Computed values

With HSE06, we obtain for BaLa2Ru in R3m an average DOS within approximately ±0.2 eV of the Fermi level of 0.614 states/eV per atom.
With PBEsol, we obtain for ZnZr3 in P-6m2 an average DOS within approximately ±0.2 eV of the Fermi level of 0.916 states/eV per atom, an avg. Fermi velocity vF of 3.360 10⁵ m/s, a direction-averaged ωp of 4.170 eV, a basal-plane Drude plasma energy ħω_p of 4.540 eV, an ωp ∥ c of 3.310 eV and a bulk resistivity × MFP, directional mean of 12.91 10⁻¹⁶ Ω m².
With LDA, we obtain for Mo2Zn in P-3m1 an average DOS within approximately ±0.2 eV of the Fermi level of 0.397 states/eV per atom, an avg. Fermi velocity vF of 5.884 10⁵ m/s, a direction-averaged ωp of 5.069 eV, a basal-plane Drude plasma energy ħω_p of 5.327 eV, an ωp ∥ c of 4.511 eV and a bulk resistivity × MFP, directional mean of 12.76 10⁻¹⁶ Ω m².
Calculations on Y2SiAlC in P4/mmm, tetragonal with vdW-DF2 yield an average DOS within approximately ±0.2 eV of the Fermi level of 0.485 states/eV per atom.